Simulation summary

Calculations on IrYb₂Ge₂ (C2/m) with r2SCAN yield a ⟨V_Bader⟩(Yb) of 16.3 Å³, a ⟨V_Bader⟩(Ir) of 25.0 Å³ and a ⟨V_Bader⟩(Ge) of 22.7 Å³. Calculations on AlPt₄Pd₄ (I4/mmm) with r2SCAN yield a bare plasma frequency ωpl of 5.75 eV, a √⟨v_F²⟩ of 4.10 ×10⁵ m/s, a product of electrical resistivity ρ and carrier mean free path λ of 7.33 ×10⁻¹⁶ Ω m², a ħω_p,min of 5.69 eV, a Drude plasma energy (maximum over directions) of 5.86 eV and a resistivity × MFP along the best axis of 7.21 ×10⁻¹⁶ Ω m².